Relaxed structures from a DFT study of a neutral Si atom on C's site in clean diamond(001)-2×1

They can include metastable forms and reference structures, such as a clean host or a free molecule. Learned potentials proposed many of the starting structures, and made any amorphous part.

A slab (C223H16Si), relaxed in r2SCAN+rVV10 with the first 48 atoms held:
240
Lattice="10.0618 0 0 0 10.0618 0 0 0 25" pbc="T T F"
H 1.184 0 6
H 3.847 0 6
H 6.215 0 6
H 8.878 0 6
H 1.184 2.515 6
H 3.847 2.515 6
H 6.215 2.515 6
H 8.878 2.515 6
H 1.184 5.031 6
H 3.847 5.031 6
H 6.215 5.031 6
H 8.878 5.031 6
H 1.184 7.546 6
H 3.847 7.546 6
H 6.215 7.546 6
H 8.878 7.546 6
C 0.8 0 7.01
C 4.231 0 7.01
C 5.831 0 7.01
C 9.262 0 7.01
C 0.8 2.515 7.01
C 4.231 2.515 7.01
C 5.831 2.515 7.01
C 9.262 2.515 7.01
C 0.8 5.031 7.01
C 4.231 5.031 7.01
C 5.831 5.031 7.01
C 9.262 5.031 7.01
C 0.8 7.546 7.01
C 4.231 7.546 7.01
C 5.831 7.546 7.01
C 9.262 7.546 7.01
C 1.258 1.258 7.785
C 3.773 1.258 7.785
C 6.289 1.258 7.785
C 8.804 1.258 7.785
C 1.258 3.773 7.785
C 3.773 3.773 7.785
C 6.289 3.773 7.785
C 8.804 3.773 7.785
C 1.258 6.289 7.785
C 3.773 6.289 7.785
C 6.289 6.289 7.785
C 8.804 6.289 7.785
C 1.258 8.804 7.785
C 3.773 8.804 7.785
C 6.289 8.804 7.785
C 8.804 8.804 7.785
C 2.516 1.258 8.624
C 7.546 1.258 8.624
C 2.516 3.773 8.624
C 7.546 3.773 8.624
C 2.516 6.289 8.624
C 7.546 6.289 8.624
C 2.516 8.804 8.624
C 7.546 8.804 8.624
C 0 1.258 8.781
C 5.031 1.258 8.781
C 0 3.773 8.781
C 5.031 3.773 8.781
C 0 6.289 8.781
C 5.031 6.289 8.781
C 0 8.804 8.781
C 5.031 8.804 8.781
C 2.516 0 9.547
C 7.546 0 9.547
C 2.516 2.516 9.547
C 7.546 2.516 9.547
C 2.516 5.031 9.547
C 7.546 5.031 9.547
C 2.516 7.546 9.547
C 7.546 7.546 9.547
C 0 0 9.633
C 5.031 0 9.633
C 0 2.516 9.633
C 5.031 2.516 9.633
C 0 5.031 9.633
C 5.031 5.031 9.633
C 0 7.546 9.633
C 5.031 7.546 9.633
C 1.269 0 10.481
C 3.763 0 10.481
C 6.299 0 10.481
C 8.792 0 10.48
C 1.269 2.516 10.481
C 3.763 2.516 10.481
C 6.299 2.516 10.481
C 8.793 2.516 10.48
C 1.269 5.031 10.481
C 3.763 5.031 10.481
C 6.299 5.031 10.481
C 8.793 5.031 10.48
C 1.269 7.546 10.481
C 3.763 7.546 10.481
C 6.299 7.546 10.481
C 8.792 7.546 10.48
C 1.271 1.258 11.37
C 3.761 1.258 11.37
C 6.3 1.258 11.37
C 8.791 1.258 11.369
C 1.271 3.773 11.37
C 3.761 3.773 11.371
C 6.3 3.773 11.371
C 8.791 3.773 11.37
C 1.271 6.288 11.37
C 3.761 6.288 11.37
C 6.3 6.288 11.37
C 8.791 6.288 11.369
C 1.271 8.804 11.369
C 3.762 8.804 11.37
C 6.3 8.804 11.37
C 8.791 8.804 11.369
C 0 1.258 12.257
C 2.517 1.259 12.26
C 5.031 1.259 12.261
C 7.545 1.259 12.26
C 0 3.773 12.258
C 2.517 3.773 12.261
C 5.031 3.773 12.262
C 7.545 3.773 12.261
C 0 6.288 12.257
C 2.517 6.288 12.26
C 5.031 6.288 12.261
C 7.545 6.288 12.26
C -0.001 8.804 12.256
C 2.518 8.804 12.26
C 5.031 8.804 12.26
C 7.544 8.804 12.26
C 2.517 0.002 13.142
C 7.545 0.001 13.142
C 2.517 2.516 13.145
C 7.545 2.517 13.144
C 2.517 5.03 13.145
C 7.545 5.03 13.144
C 2.517 7.545 13.142
C 7.545 7.545 13.142
C -0.001 -0.001 13.151
C 5.031 0.001 13.156
C 0 2.516 13.153
C 5.031 2.517 13.159
C 0 5.031 13.153
C 5.031 5.03 13.159
C -0.001 7.547 13.151
C 5.031 7.545 13.156
C 3.756 0.002 14.041
C 6.307 0.003 14.041
C 8.784 0 14.035
C 1.278 2.515 14.037
C 3.754 2.517 14.046
C 6.307 2.518 14.044
C 8.784 2.515 14.036
C 1.278 5.031 14.037
C 3.754 5.029 14.046
C 6.307 5.029 14.044
C 8.784 5.031 14.036
C 1.276 7.548 14.033
C 3.756 7.544 14.041
C 6.307 7.544 14.041
C 8.784 7.547 14.035
C 1.276 10.061 14.033
C 1.276 1.253 14.92
C 3.754 1.263 14.935
C 6.308 1.263 14.935
C 8.784 1.256 14.922
C 1.28 3.773 14.928
C 3.749 3.773 14.94
C 6.307 3.773 14.938
C 8.785 3.773 14.923
C 1.276 6.294 14.92
C 3.754 6.284 14.935
C 6.308 6.283 14.935
C 8.784 6.29 14.922
C 1.277 8.804 14.922
C 3.752 8.804 14.924
C 6.31 8.804 14.924
C 8.783 8.804 14.923
C 0 1.256 15.74
C 0.001 3.773 15.741
C 0 6.291 15.74
C 0 8.804 15.741
C 5.031 8.804 15.737
C 5.035 1.27 15.766
C 5.03 3.773 15.772
C 5.035 6.276 15.766
C 2.506 1.251 15.888
C 7.551 1.257 15.892
C 2.516 3.773 15.904
C 7.551 3.773 15.894
C 2.506 6.295 15.888
C 7.551 6.29 15.892
C 2.513 8.804 15.891
C 7.548 8.804 15.893
C 0 -0.001 16.579
C 0 2.513 16.576
C 5.005 2.55 16.629
C 0 5.033 16.576
C 5.005 4.996 16.629
C 0 7.547 16.579
C 5.039 7.55 16.578
C 5.039 10.058 16.578
C 7.55 -0.001 16.834
C 2.506 2.493 16.833
C 7.559 2.51 16.827
C 7.559 5.037 16.827
C 2.506 5.053 16.833
C 7.55 7.547 16.834
C 2.514 7.552 16.833
C 2.514 10.056 16.833
C 6.206 0 17.632
C 8.893 -0.001 17.636
C 1.165 2.51 17.63
C 8.899 2.513 17.631
C 1.165 5.036 17.63
C 8.899 5.033 17.631
C 1.168 7.548 17.637
C 6.205 7.547 17.631
C 8.893 7.547 17.636
C 3.864 7.567 17.634
C 3.864 10.041 17.634
C 1.168 10.06 17.637
C 3.819 2.46 17.65
C 6.243 2.528 17.67
C 6.244 5.018 17.671
C 3.819 5.086 17.65
C 4.341 1.23 18.273
C 0.698 1.257 18.321
C 5.737 1.255 18.327
C 9.362 1.256 18.321
C 0.698 3.773 18.31
C 5.849 3.773 18.33
C 9.363 3.773 18.319
C 0.698 6.29 18.321
C 4.341 6.316 18.273
C 5.737 6.291 18.327
C 9.363 6.29 18.321
C 0.698 8.804 18.323
C 4.337 8.804 18.322
C 5.744 8.804 18.326
C 9.362 8.804 18.322
Si 4.081 3.773 19.032

A slab (C223H16Si), relaxed in r2SCAN+rVV10 with the first 48 atoms held:
240
Lattice="10.0618 0 0 0 10.0618 0 0 0 25" pbc="T T F"
H 1.184 0 6
H 3.847 0 6
H 6.215 0 6
H 8.878 0 6
H 1.184 2.515 6
H 3.847 2.515 6
H 6.215 2.515 6
H 8.878 2.515 6
H 1.184 5.031 6
H 3.847 5.031 6
H 6.215 5.031 6
H 8.878 5.031 6
H 1.184 7.546 6
H 3.847 7.546 6
H 6.215 7.546 6
H 8.878 7.546 6
C 0.8 0 7.01
C 4.231 0 7.01
C 5.831 0 7.01
C 9.262 0 7.01
C 0.8 2.515 7.01
C 4.231 2.515 7.01
C 5.831 2.515 7.01
C 9.262 2.515 7.01
C 0.8 5.031 7.01
C 4.231 5.031 7.01
C 5.831 5.031 7.01
C 9.262 5.031 7.01
C 0.8 7.546 7.01
C 4.231 7.546 7.01
C 5.831 7.546 7.01
C 9.262 7.546 7.01
C 1.258 1.258 7.785
C 3.773 1.258 7.785
C 6.289 1.258 7.785
C 8.804 1.258 7.785
C 1.258 3.773 7.785
C 3.773 3.773 7.785
C 6.289 3.773 7.785
C 8.804 3.773 7.785
C 1.258 6.289 7.785
C 3.773 6.289 7.785
C 6.289 6.289 7.785
C 8.804 6.289 7.785
C 1.258 8.804 7.785
C 3.773 8.804 7.785
C 6.289 8.804 7.785
C 8.804 8.804 7.785
C 2.516 1.258 8.624
C 7.546 1.258 8.623
C 2.516 3.773 8.624
C 7.546 3.773 8.624
C 2.516 6.289 8.624
C 7.546 6.289 8.623
C 2.516 8.804 8.624
C 7.546 8.804 8.623
C 0.001 1.258 8.781
C 5.03 1.258 8.781
C 0.001 3.773 8.781
C 5.03 3.773 8.781
C 0.001 6.289 8.781
C 5.03 6.289 8.781
C 0.001 8.804 8.781
C 5.03 8.804 8.781
C 2.516 0 9.547
C 7.546 0 9.546
C 2.516 2.515 9.547
C 7.546 2.515 9.546
C 2.516 5.031 9.547
C 7.546 5.031 9.546
C 2.516 7.546 9.547
C 7.546 7.546 9.546
C 0.001 0 9.633
C 5.03 0 9.633
C 0.001 2.515 9.633
C 5.03 2.515 9.633
C 0.001 5.031 9.633
C 5.03 5.031 9.633
C 0.001 7.546 9.632
C 5.03 7.546 9.633
C 1.27 0 10.481
C 3.762 0 10.482
C 6.298 0 10.481
C 8.793 0 10.48
C 1.269 2.515 10.481
C 3.762 2.515 10.482
C 6.298 2.515 10.481
C 8.793 2.515 10.48
C 1.27 5.031 10.481
C 3.762 5.03 10.482
C 6.299 5.031 10.481
C 8.793 5.031 10.48
C 1.27 7.546 10.481
C 3.762 7.546 10.482
C 6.298 7.546 10.48
C 8.793 7.546 10.479
C 1.271 1.258 11.371
C 3.76 1.258 11.372
C 6.299 1.258 11.37
C 8.792 1.258 11.369
C 1.271 3.773 11.371
C 3.76 3.773 11.372
C 6.3 3.773 11.37
C 8.792 3.773 11.369
C 1.272 6.288 11.37
C 3.761 6.288 11.371
C 6.3 6.288 11.369
C 8.792 6.289 11.367
C 1.272 8.805 11.37
C 3.761 8.805 11.371
C 6.3 8.804 11.369
C 8.792 8.804 11.367
C 0 1.258 12.258
C 2.516 1.259 12.264
C 5.029 1.259 12.262
C 7.545 1.258 12.258
C 0 3.773 12.258
C 2.516 3.772 12.264
C 5.029 3.772 12.262
C 7.545 3.773 12.258
C 0.001 6.289 12.257
C 2.517 6.288 12.263
C 5.029 6.288 12.261
C 7.546 6.289 12.256
C 0.001 8.804 12.257
C 2.517 8.805 12.263
C 5.029 8.805 12.261
C 7.546 8.804 12.256
C 2.516 0.002 13.147
C 7.546 -0.001 13.137
C 2.516 2.515 13.149
C 7.543 2.515 13.141
C 2.516 5.029 13.147
C 7.546 5.032 13.137
C 2.519 7.546 13.146
C 7.548 7.546 13.137
C 5.03 0.002 13.158
C 5.029 2.515 13.161
C 10.061 2.515 13.154
C -0.001 5.032 13.151
C 5.03 5.029 13.158
C 0.004 7.546 13.153
C 5.031 7.546 13.155
C -0.001 10.061 13.151
C 3.753 0.005 14.05
C 6.31 0.001 14.035
C 1.276 2.515 14.041
C 6.306 2.515 14.042
C 8.78 2.515 14.034
C 1.275 5.033 14.038
C 3.753 5.026 14.05
C 6.31 5.03 14.035
C 8.782 5.032 14.031
C 1.284 7.546 14.042
C 3.755 7.546 14.044
C 6.311 7.546 14.033
C 8.789 7.546 14.03
C 1.275 10.06 14.038
C 8.782 10.061 14.031
C 3.752 2.515 14.053
C 1.268 1.25 14.925
C 3.751 1.265 14.949
C 6.308 1.254 14.928
C 8.776 1.256 14.92
C 1.268 3.781 14.925
C 3.751 3.766 14.949
C 6.308 3.777 14.928
C 8.776 3.775 14.92
C 1.284 6.288 14.931
C 3.757 6.285 14.934
C 6.315 6.288 14.919
C 8.789 6.29 14.917
C 1.283 8.805 14.931
C 3.757 8.808 14.934
C 6.315 8.805 14.919
C 8.789 8.803 14.917
C 10.045 1.254 15.739
C 10.045 3.776 15.739
C 0.004 6.29 15.743
C 5.04 6.284 15.743
C 0.004 8.803 15.743
C 5.04 8.809 15.743
C 5.042 1.264 15.768
C 5.042 3.767 15.768
C 2.493 1.253 15.905
C 7.541 1.256 15.893
C 2.493 3.777 15.905
C 7.541 3.775 15.893
C 2.523 6.287 15.911
C 7.557 6.292 15.878
C 2.523 8.806 15.911
C 7.557 8.801 15.878
C 5.043 0.002 16.594
C 5.051 2.515 16.613
C 10.008 2.515 16.571
C 5.043 5.029 16.594
C 10.059 5.033 16.579
C 0.005 7.546 16.581
C 5.048 7.546 16.566
C 10.059 10.06 16.579
C 2.364 2.515 16.812
C 7.557 5.042 16.816
C 2.525 7.546 16.849
C 7.561 7.546 16.816
C 7.557 10.051 16.816
C 2.523 0 16.866
C 7.536 2.515 16.852
C 2.523 5.031 16.866
C 1.069 2.515 17.595
C 8.859 2.515 17.633
C 6.237 5.047 17.618
C 8.886 5.039 17.628
C 1.171 7.546 17.648
C 3.886 7.546 17.638
C 6.229 7.546 17.61
C 8.896 7.546 17.63
C 6.237 10.045 17.618
C 8.886 10.054 17.628
C 1.163 0.002 17.652
C 6.225 2.515 17.715
C 1.162 5.029 17.652
C 3.915 5.08 17.676
C 3.915 10.013 17.676
Si 3.759 2.515 17.959
C 0.66 1.262 18.318
C 9.331 1.252 18.315
C 0.66 3.769 18.317
C 9.332 3.778 18.314
C 0.692 6.288 18.33
C 4.376 6.328 18.313
C 5.775 6.307 18.308
C 9.356 6.291 18.32
C 0.692 8.805 18.33
C 4.375 8.765 18.313
C 5.775 8.785 18.308
C 9.356 8.801 18.319
C 5.785 1.199 18.359
C 5.785 3.831 18.359
C 4.431 1.048 18.606
C 4.431 3.983 18.606

A slab (C223H16Si), relaxed in r2SCAN+rVV10 with the first 48 atoms held:
240
Lattice="10.0618 0 0 0 10.0618 0 0 0 25" pbc="T T F"
H 1.184 0 6
H 3.847 0 6
H 6.215 0 6
H 8.878 0 6
H 1.184 2.515 6
H 3.847 2.515 6
H 6.215 2.515 6
H 8.878 2.515 6
H 1.184 5.031 6
H 3.847 5.031 6
H 6.215 5.031 6
H 8.878 5.031 6
H 1.184 7.546 6
H 3.847 7.546 6
H 6.215 7.546 6
H 8.878 7.546 6
C 0.8 0 7.01
C 4.231 0 7.01
C 5.831 0 7.01
C 9.262 0 7.01
C 0.8 2.515 7.01
C 4.231 2.515 7.01
C 5.831 2.515 7.01
C 9.262 2.515 7.01
C 0.8 5.031 7.01
C 4.231 5.031 7.01
C 5.831 5.031 7.01
C 9.262 5.031 7.01
C 0.8 7.546 7.01
C 4.231 7.546 7.01
C 5.831 7.546 7.01
C 9.262 7.546 7.01
C 1.258 1.258 7.785
C 3.773 1.258 7.785
C 6.289 1.258 7.785
C 8.804 1.258 7.785
C 1.258 3.773 7.785
C 3.773 3.773 7.785
C 6.289 3.773 7.785
C 8.804 3.773 7.785
C 1.258 6.289 7.785
C 3.773 6.289 7.785
C 6.289 6.289 7.785
C 8.804 6.289 7.785
C 1.258 8.804 7.785
C 3.773 8.804 7.785
C 6.289 8.804 7.785
C 8.804 8.804 7.785
C 2.515 1.258 8.624
C 7.546 1.258 8.624
C 2.515 3.773 8.624
C 7.546 3.773 8.624
C 2.515 6.289 8.623
C 7.546 6.288 8.623
C 2.515 8.804 8.623
C 7.546 8.804 8.623
C 0 1.258 8.782
C 5.031 1.258 8.782
C 0 3.773 8.782
C 5.031 3.773 8.782
C 0 6.289 8.781
C 5.031 6.289 8.781
C 0 8.804 8.781
C 5.031 8.804 8.781
C 2.515 0 9.547
C 7.546 0 9.547
C 2.515 2.515 9.547
C 7.546 2.515 9.547
C 2.515 5.031 9.547
C 7.546 5.031 9.547
C 2.515 7.546 9.546
C 7.546 7.546 9.545
C 0 0 9.633
C 5.031 0 9.633
C 0 2.515 9.633
C 5.031 2.515 9.633
C 0 5.031 9.633
C 5.031 5.031 9.633
C 0 7.546 9.632
C 5.031 7.546 9.632
C 1.269 0 10.481
C 3.762 0 10.481
C 6.3 0 10.481
C 8.793 0 10.481
C 1.269 2.515 10.482
C 3.762 2.515 10.482
C 6.299 2.515 10.481
C 8.793 2.515 10.481
C 1.269 5.031 10.481
C 3.762 5.031 10.481
C 6.3 5.031 10.481
C 8.793 5.031 10.481
C 1.269 7.546 10.48
C 3.762 7.546 10.48
C 6.301 7.546 10.479
C 8.792 7.546 10.479
C 1.271 1.258 11.371
C 3.76 1.258 11.371
C 6.301 1.258 11.371
C 8.792 1.258 11.371
C 1.271 3.773 11.371
C 3.76 3.773 11.371
C 6.301 3.773 11.371
C 8.792 3.773 11.371
C 1.271 6.289 11.37
C 3.76 6.289 11.37
C 6.302 6.29 11.368
C 8.791 6.29 11.368
C 1.271 8.803 11.37
C 3.76 8.803 11.37
C 6.302 8.803 11.368
C 8.791 8.803 11.368
C 0.001 1.257 12.26
C 2.515 1.257 12.264
C 5.03 1.257 12.26
C 7.546 1.258 12.261
C 0.001 3.774 12.26
C 2.515 3.774 12.264
C 5.03 3.774 12.26
C 7.546 3.773 12.261
C -0.001 6.291 12.256
C 2.515 6.29 12.262
C 5.032 6.291 12.256
C 7.546 6.289 12.259
C -0.001 8.802 12.256
C 2.515 8.803 12.262
C 5.032 8.802 12.256
C 7.546 8.804 12.259
C 7.546 0.001 13.144
C 2.515 2.515 13.149
C 7.546 2.515 13.146
C 2.515 5.033 13.145
C 5.033 5.037 13.15
C 7.546 5.03 13.144
C 10.06 5.037 13.15
C 2.515 7.546 13.148
C 7.546 7.546 13.141
C 2.515 10.06 13.145
C 5.033 10.056 13.15
C 10.06 10.056 13.15
C 0.002 2.515 13.158
C 5.029 2.515 13.158
C 0.002 7.546 13.154
C 5.029 7.546 13.154
C 6.305 0 14.037
C 8.787 0 14.037
C 1.279 2.515 14.047
C 3.752 2.515 14.047
C 6.305 2.515 14.041
C 8.788 2.515 14.041
C 1.267 5.039 14.034
C 3.764 5.039 14.034
C 6.305 5.031 14.038
C 8.787 5.031 14.037
C 1.279 7.546 14.047
C 3.752 7.546 14.047
C 6.305 7.546 14.034
C 8.788 7.546 14.034
C 1.267 10.053 14.033
C 3.764 10.053 14.034
C 1.271 1.236 14.923
C 3.76 1.236 14.923
C 6.306 1.259 14.93
C 8.787 1.259 14.93
C 1.271 3.795 14.923
C 3.76 3.795 14.923
C 6.306 3.772 14.93
C 8.787 3.772 14.93
C 1.277 6.291 14.938
C 3.754 6.291 14.938
C 6.307 6.291 14.922
C 8.786 6.291 14.921
C 1.277 8.802 14.938
C 3.754 8.802 14.938
C 6.307 8.802 14.922
C 8.786 8.802 14.922
C 2.515 1.152 15.84
C -0.001 1.258 15.769
C 5.032 1.258 15.769
C -0.001 3.773 15.769
C 5.032 3.773 15.769
C 2.515 3.879 15.84
C -0.001 6.288 15.752
C 5.032 6.288 15.752
C -0.001 8.805 15.752
C 5.032 8.805 15.752
C 7.546 1.254 15.883
C 7.546 3.777 15.883
C 2.515 6.304 15.929
C 7.546 6.295 15.875
C 2.515 8.788 15.929
C 7.546 8.798 15.875
C 5.043 0.001 16.596
C 10.049 0.001 16.596
C 5.064 2.515 16.638
C 10.029 2.515 16.637
C 5.044 5.03 16.596
C 10.049 5.03 16.596
C 5.037 7.546 16.588
C 10.056 7.546 16.588
C 7.546 2.515 16.82
C 7.546 5.051 16.806
C 7.546 7.546 16.817
C 7.546 10.042 16.806
C 2.516 5.056 16.868
C 2.515 7.546 16.864
C 2.515 10.037 16.868
Si 2.515 2.515 16.986
C 6.266 2.515 17.65
C 8.827 2.515 17.65
C 6.239 5.05 17.619
C 8.854 5.05 17.62
C 6.218 7.546 17.628
C 8.875 7.546 17.628
C 6.239 10.043 17.619
C 8.854 10.043 17.619
C 1.125 0.003 17.683
C 3.906 0.003 17.683
C 1.125 5.028 17.683
C 3.906 5.028 17.683
C 1.152 7.546 17.663
C 3.879 7.546 17.663
C 1.003 2.515 17.864
C 4.028 2.515 17.864
C 5.851 1.226 18.345
C 9.242 1.226 18.345
C 5.851 3.804 18.345
C 9.242 3.804 18.345
C 0.661 6.294 18.342
C 4.37 6.294 18.342
C 5.768 6.297 18.322
C 9.325 6.297 18.321
C 0.661 8.799 18.342
C 4.37 8.799 18.342
C 5.768 8.796 18.321
C 9.325 8.796 18.321
C 0.56 1.229 18.428
C 4.471 1.229 18.428
C 0.56 3.802 18.428
C 4.471 3.802 18.428

A slab (C223H16Si), relaxed in r2SCAN+rVV10 with the first 48 atoms held:
240
Lattice="10.0618 0 0 0 10.0618 0 0 0 25" pbc="T T F"
H 1.184 0 6
H 3.847 0 6
H 6.215 0 6
H 8.878 0 6
H 1.184 2.515 6
H 3.847 2.515 6
H 6.215 2.515 6
H 8.878 2.515 6
H 1.184 5.031 6
H 3.847 5.031 6
H 6.215 5.031 6
H 8.878 5.031 6
H 1.184 7.546 6
H 3.847 7.546 6
H 6.215 7.546 6
H 8.878 7.546 6
C 0.8 0 7.01
C 4.231 0 7.01
C 5.831 0 7.01
C 9.262 0 7.01
C 0.8 2.515 7.01
C 4.231 2.515 7.01
C 5.831 2.515 7.01
C 9.262 2.515 7.01
C 0.8 5.031 7.01
C 4.231 5.031 7.01
C 5.831 5.031 7.01
C 9.262 5.031 7.01
C 0.8 7.546 7.01
C 4.231 7.546 7.01
C 5.831 7.546 7.01
C 9.262 7.546 7.01
C 1.258 1.258 7.785
C 3.773 1.258 7.785
C 6.289 1.258 7.785
C 8.804 1.258 7.785
C 1.258 3.773 7.785
C 3.773 3.773 7.785
C 6.289 3.773 7.785
C 8.804 3.773 7.785
C 1.258 6.289 7.785
C 3.773 6.289 7.785
C 6.289 6.289 7.785
C 8.804 6.289 7.785
C 1.258 8.804 7.785
C 3.773 8.804 7.785
C 6.289 8.804 7.785
C 8.804 8.804 7.785
C 2.516 1.258 8.624
C 7.546 1.258 8.624
C 2.516 3.773 8.624
C 7.546 3.773 8.624
C 2.516 6.289 8.624
C 7.546 6.289 8.624
C 2.516 8.804 8.624
C 7.546 8.804 8.624
C 0 1.258 8.781
C 5.031 1.258 8.782
C 0 3.773 8.781
C 5.031 3.773 8.782
C 0 6.288 8.781
C 5.031 6.289 8.781
C 0 8.804 8.781
C 5.031 8.804 8.781
C 2.516 0 9.547
C 7.546 0 9.547
C 2.516 2.515 9.547
C 7.546 2.515 9.547
C 2.516 5.031 9.547
C 7.546 5.031 9.547
C 2.515 7.546 9.546
C 7.546 7.546 9.546
C 0 0.001 9.633
C 5.031 0 9.633
C 0 2.515 9.633
C 5.031 2.515 9.633
C 0 5.03 9.633
C 5.031 5.031 9.633
C 0 7.546 9.631
C 5.031 7.546 9.632
C 1.269 0 10.481
C 3.763 0 10.481
C 6.299 0 10.481
C 8.793 0 10.481
C 1.269 2.515 10.481
C 3.763 2.515 10.482
C 6.299 2.515 10.482
C 8.793 2.515 10.481
C 1.269 5.03 10.481
C 3.763 5.031 10.481
C 6.299 5.031 10.481
C 8.793 5.03 10.481
C 1.268 7.546 10.479
C 3.762 7.546 10.48
C 6.299 7.546 10.48
C 8.794 7.546 10.479
C 1.27 1.258 11.371
C 3.761 1.258 11.372
C 6.3 1.258 11.372
C 8.791 1.258 11.371
C 1.27 3.773 11.371
C 3.761 3.773 11.372
C 6.3 3.773 11.372
C 8.791 3.773 11.371
C 1.269 6.289 11.368
C 3.761 6.289 11.369
C 6.301 6.289 11.369
C 8.792 6.289 11.368
C 1.269 8.804 11.368
C 3.761 8.804 11.369
C 6.301 8.804 11.369
C 8.792 8.804 11.368
C 0 1.258 12.26
C 2.516 1.258 12.261
C 5.031 1.258 12.263
C 7.546 1.258 12.261
C 0 3.773 12.26
C 2.516 3.773 12.261
C 5.031 3.773 12.263
C 7.546 3.773 12.261
C 0 6.289 12.258
C 2.514 6.29 12.257
C 5.031 6.289 12.26
C 7.548 6.29 12.257
C 0 8.804 12.258
C 2.514 8.803 12.257
C 5.031 8.804 12.26
C 7.548 8.803 12.257
C 2.518 2.515 13.147
C 7.544 2.515 13.147
C 2.513 5.034 13.139
C 7.549 5.034 13.139
C 2.515 7.546 13.14
C 7.547 7.546 13.14
C 2.513 10.058 13.139
C 7.548 10.058 13.139
C 0 0.001 13.156
C 5.031 -0.001 13.157
C 0 2.515 13.157
C 5.031 2.515 13.163
C 0 5.03 13.156
C 5.031 5.032 13.157
C 0 7.546 13.153
C 5.031 7.546 13.155
C 1.28 2.515 14.041
C 3.756 2.515 14.05
C 6.306 2.515 14.05
C 8.782 2.515 14.041
C 1.279 5.032 14.039
C 3.744 5.037 14.036
C 6.318 5.037 14.036
C 8.782 5.032 14.039
C 1.278 7.546 14.036
C 3.751 7.546 14.037
C 6.311 7.546 14.037
C 8.784 7.546 14.036
C 1.279 10.061 14.039
C 3.744 10.056 14.036
C 6.318 10.056 14.036
C 8.782 10.061 14.039
C 3.748 1.246 14.931
C 6.313 1.246 14.931
C 1.279 1.258 14.929
C 8.783 1.258 14.929
C 1.279 3.773 14.929
C 3.748 3.785 14.931
C 6.314 3.785 14.931
C 8.783 3.773 14.929
C 1.279 6.29 14.926
C 3.75 6.293 14.929
C 6.312 6.293 14.929
C 8.783 6.29 14.926
C 1.279 8.803 14.926
C 3.75 8.799 14.929
C 6.311 8.799 14.929
C 8.783 8.803 14.926
C 5.031 1.157 15.722
C 0 1.256 15.741
C 0 3.775 15.741
C 5.031 3.874 15.723
C 0 6.29 15.741
C 0 8.803 15.741
C 5.031 6.309 15.753
C 5.031 8.784 15.753
C 2.511 1.254 15.913
C 7.551 1.254 15.913
C 2.511 3.777 15.913
C 7.551 3.777 15.913
C 2.513 6.292 15.897
C 7.549 6.292 15.897
C 2.513 8.801 15.897
C 7.548 8.801 15.897
C 0 2.515 16.573
C 0 5.033 16.578
C 5.031 5.069 16.58
C 0 7.546 16.579
C 5.031 7.546 16.581
C 5.031 10.024 16.58
C 0 10.06 16.578
C 2.513 5.035 16.838
C 7.548 5.035 16.838
C 2.516 7.546 16.844
C 7.546 7.546 16.844
C 2.513 10.058 16.838
C 7.548 10.058 16.838
C 2.46 2.516 16.881
Si 5.031 2.515 16.859
C 7.602 2.515 16.881
C 3.859 0.019 17.628
C 6.202 0.019 17.627
C 1.127 2.515 17.629
C 8.934 2.516 17.629
C 1.167 5.034 17.643
C 3.86 5.012 17.627
C 6.202 5.012 17.628
C 8.895 5.034 17.643
C 1.166 7.546 17.643
C 3.868 7.546 17.637
C 6.194 7.547 17.637
C 8.895 7.546 17.643
C 1.167 10.059 17.643
C 8.895 10.059 17.643
C 3.586 2.516 18.007
C 6.476 2.516 18.007
C 0.685 1.254 18.319
C 9.376 1.254 18.319
C 0.685 3.777 18.319
C 9.377 3.777 18.319
C 0.687 6.29 18.321
C 4.341 6.281 18.324
C 5.722 6.281 18.324
C 9.375 6.29 18.321
C 0.687 8.803 18.321
C 4.34 8.812 18.324
C 5.721 8.812 18.324
C 9.375 8.803 18.321
C 4.222 1.277 18.364
C 5.839 1.278 18.361
C 4.222 3.753 18.362
C 5.84 3.754 18.364
